{"formula": "AgCuSn2", "sg": "Pnnm", "xc": "WC", "mean atomic volume [Å³/atom]": 20.9}